crystal, space group, system, functional, result
SnHfW2S8, C2/m, -, PBEsol, density of states within about 0.4 eV of the Fermi level 0.399 states/eV per atom
Ti3TaSi4, Pmmm, "As_Si defect (site 2 of 2), 25% As substitution", PBEsol, density of states within about 0.4 eV of the Fermi level 0.564 states/eV per atom
ordered Ta0.5Nb0.5P(010) slab, Imm2, film thickness 8.3 Å, PBE, calculated band gap 0.0 eV
ordered Mg0.5Zn0.5Te(110) slab, Pmc2_1, film thickness 3.9 Å, PBE, ionization energy 5.6 eV